amorphous InGaZnO₄ with a low mass density of 4.75 g cm⁻³, O atom (bonded to 2 In, 1 Ga and 1 Zn; 2.83 Å from the defect) at interstitial H (charge +1; as a hydroxyl; nearest metals Zn at 2.5 Å, In at 2.6 Å, Ga at 2.6 Å, Zn at 2.6 Å and Zn at 2.8 Å) / DFT-r2SCAN (remark: not checked against measurements; a learned potential made the glass; includes a lasting rearrangement of the glass; without the cell's charged background, about 0.2 eV higher per unit of positive charge; with the core hole its sign may differ) / O 1s binding energy shift in the initial-state approximation, relative to the O mean in the pristine film: 0.45 eV / initial-state oxygen 1s core-electron binding energy minus that of the same atom without the defect: -0.41 eV